Relaxed structures from a DFT study of the gas-phase protolysis SiClI2CH3 + HI → SiClI3 + CH4

They can include metastable forms and fragments. Learned potentials proposed many of the starting structures.

A free molecule (1 C, 1 Cl, 3 H, 2 I and 1 Si atoms, singlet), relaxed in ωB97X-D3(BJ):
8
pbc="F F F"
C -0.854 -0.652 0.118
H -1.728 -0.252 -0.417
H -1.085 -0.711 1.192
H -0.63 -1.662 -0.258
Si 0.601 0.451 -0.149
Cl 1.031 0.563 -2.142
I 2.533 -0.408 1.001
I 0.132 2.672 0.654
